Calculated properties

Formula & Space group & System & Functional & Calculated band gap [eV] & experiment \\
\hline
Ta & Im-3m & (001) surface, 6.6 Å film & GGA-PBEsol & 0.0 & bulk Ta (Im-3m): band gap = 0 eV (a metal, no gap) \\
ZrTi$_{2}$Ta$_{2}$N$_{5}$ & Immm & - & GGA-PBE & 0.0 & - \\
(110)-oriented gallium monoarsenide surface & - & 22.4 Å thin film & HSE06@PBE & 1.1 & bulk GaAs (zincblende, F-43m): band gap = 1.4 eV \\
(110)-oriented PdNi$_{3}$ surface & Pmmm & 4.1 Å thin film & WC & 0.0 & - \\
zinc-blende CdTe & F-43m & - & WC & 0.5 & band gap = 1.44 eV (cubic, direct) \\
LaIrSi3 & I4mm & - & PBEsol+SOC & 0.0 & band gap = 0 eV (a metal, no gap) \\
(10$\bar{1}$0)-oriented W$_{2}$Ta surface & P$\bar{3}$m1 & 15.8 Å thin film & GGA-PBE & 0.0 & - \\
AuAg$_{3}$ & - & thin (0001)-oriented layer, roughly 7 Å in thickness, outermost Ag sites occupied by Pt & PBE+SOC & 0.0 & - \\